Computed values

Calculations on one impact of a neutral 50 eV Ar atom on fluorinated monoclinic HfO2(-111), with 18.3 F per nm², after 4.6 exchanges per nm² of O for 2 F (incident along the normal, on a line that passes 0.85 Å from F 2.1 Å below the top and 1.61 Å from Hf 2.9 Å below the top, slab at 0 K, at the moment of the greatest force on the projectile) with r2SCAN+rVV10 on r2SCAN geometries (remark: not checked against measurements; one trajectory, not a mean) yield a relative potential energy (reference: substrate at rest, projectile far from the surface) of 12.25 eV.